{"compound": "AlAgCoTi", "space_group": "P4mm, #99", "system": "(1 1 0) slab, 12.1-Å-thick slab", "method": "HSE06", "remark": "doubtful: it includes the strain energy of another functional's geometry", "surface energy γ [J/m²]": 1.34}
{"compound": "Cu5Sb", "space_group": "C2/m, #12", "system": "(0 1 0) slab, 7.5-Å-thick slab", "method": "PBEsol", "surface energy γ [J/m²]": 1.19}
{"compound": "Sr2PdCuAs2", "space_group": "P-6m2", "system": "(11-20) surface, 6.3 Å film", "method": "r²SCAN", "surface energy γ [J/m²]": 1.04}
{"compound": "MnIn2TeO8", "space_group": "Cmmm, #65", "system": "(0 1 0) slab, 10.4-Å-thick slab", "method": "PBEsol", "surface energy γ [J/m²]": 0.51}